DFT results

Formula  Symmetry  Case  Method  Remark  Result
Cu3Ni  Pm-3m  point defect He_{i}  r2SCAN meta-GGA  -  binding energy of one added He atom -4.08 eV; volume that one added He atom takes up 8.7 Å³; change of the cell's net moment with one He atom added 0.00 μB
Gd3Cu3Sb4  I-43d  interstitial He  r2SCAN meta-GGA  -  binding energy of one added He atom -2.07 eV; volume that one added He atom takes up 14.3 Å³; change of the cell's net moment with one He atom added 0.00 μB
molybdenum diphosphide  Cmc21  point defect He_{i}  r2SCAN meta-GGA  in a cell of 12 atoms  binding energy of one added He atom -3.03 eV; volume that one added He atom takes up 6.4 Å³
Fe7Ni5  Cmmm  point defect He_{i}  r2SCAN meta-GGA  -  binding energy of one added He atom -4.44 eV; volume that one added He atom takes up 7.4 Å³; change of the cell's net moment with one He atom added 0.18 μB
C2Zr3  R-3m  point defect He_{i}  r2SCAN meta-GGA  -  binding energy of one added He atom -1.60 eV; volume that one added He atom takes up 3.2 Å³; change of the cell's net moment with one He atom added 1.99 μB
Ba2CaO3  P-3m1  interstitial He  r2SCAN meta-GGA  -  binding energy of one added He atom -1.05 eV; volume that one added He atom takes up 4.9 Å³; change of the cell's net moment with one He atom added 0.00 μB
KRh2Ge2  I4/mmm  interstitial He  r2SCAN meta-GGA  -  binding energy of one added He atom -0.88 eV; volume that one added He atom takes up 19.7 Å³
ErNi4In  F-43m  interstitial He  r2SCAN meta-GGA  4f moments left out  binding energy of one added He atom -3.59 eV; volume that one added He atom takes up 9.0 Å³; change of the cell's net moment with one He atom added 0.00 μB
HgO3Zn2  Fdd2  point defect He_{i}  r2SCAN meta-GGA  -  binding energy of one added He atom -1.25 eV; volume that one added He atom takes up 2.9 Å³; change of the cell's net moment with one He atom added 0.00 μB
Hf2OZr2  P4/mmm  point defect He_{i}  r2SCAN meta-GGA  in a cell of 20 atoms  binding energy of one added He atom -2.80 eV; volume that one added He atom takes up 6.2 Å³
Co3Fe2  I4/mmm  point defect He_{i}  r2SCAN meta-GGA  -  binding energy of one added He atom -4.97 eV; volume that one added He atom takes up 8.0 Å³; change of the cell's net moment with one He atom added 0.16 μB
MgO4Ru  P2/c  point defect He_{i}  r2SCAN meta-GGA  in a cell of 48 atoms  binding energy of one added He atom -1.35 eV; volume that one added He atom takes up 5.1 Å³
SbSi2Ti5  I4/mcm  point defect He_{i}  r2SCAN meta-GGA  -  binding energy of one added He atom -1.54 eV; volume that one added He atom takes up 4.0 Å³; change of the cell's net moment with one He atom added 0.00 μB
SeTeZn2  R3m  point defect He_{i}  r²SCAN+rVV10  -  binding energy of one added He atom -0.49 eV; volume that one added He atom takes up 3.8 Å³; change of the cell's net moment with one He atom added 0.00 μB
linnaeite (cobalt(II,III) sulfide)  -  point defect He_{i}  r2SCAN meta-GGA  -  binding energy of one added He atom -1.12 eV; volume that one added He atom takes up 5.4 Å³; change of the cell's net moment with one He atom added 0.00 μB
Hf6N5  C2/m  point defect He_{i}  r2SCAN meta-GGA  -  binding energy of one added He atom -3.45 eV; volume that one added He atom takes up 4.4 Å³; change of the cell's net moment with one He atom added 0.00 μB
GeSi7Ti4  I212121  point defect He_{i}  r2SCAN meta-GGA  -  binding energy of one added He atom -3.78 eV; volume that one added He atom takes up 9.4 Å³; change of the cell's net moment with one He atom added 0.00 μB
Hf2InN  P63/mmc  interstitial He  DFT-LDA  -  binding energy of one added He atom -2.77 eV; volume that one added He atom takes up 4.8 Å³; change of the cell's net moment with one He atom added 0.00 μB
ε-Ag3Sn  Pmmn  point defect He_{i}  r2SCAN meta-GGA  -  binding energy of one added He atom -2.46 eV; volume that one added He atom takes up 19.0 Å³; change of the cell's net moment with one He atom added 0.00 μB
FeIr2  Immm  interstitial He  r2SCAN meta-GGA  -  binding energy of one added He atom -4.63 eV; volume that one added He atom takes up 7.6 Å³; change of the cell's net moment with one He atom added 1.31 μB
AsCrTi  P-62m  point defect He_{i}  r2SCAN meta-GGA  -  binding energy of one added He atom -3.06 eV; volume that one added He atom takes up 17.0 Å³; change of the cell's net moment with one He atom added 1.57 μB
Ba2In5Pd3  Ibam  point defect He_{i}  r2SCAN meta-GGA  -  binding energy of one added He atom -1.02 eV; volume that one added He atom takes up 6.9 Å³; change of the cell's net moment with one He atom added 0.00 μB
AlC2Zr4  Cmcm  point defect He_{i}  r2SCAN meta-GGA  -  binding energy of one added He atom -2.12 eV; volume that one added He atom takes up 2.2 Å³; change of the cell's net moment with one He atom added 0.00 μB
N4Sc2Zr3  P-3m1  point defect He_{i}  r2SCAN meta-GGA  -  binding energy of one added He atom -2.26 eV; volume that one added He atom takes up 3.4 Å³; change of the cell's net moment with one He atom added -1.21 μB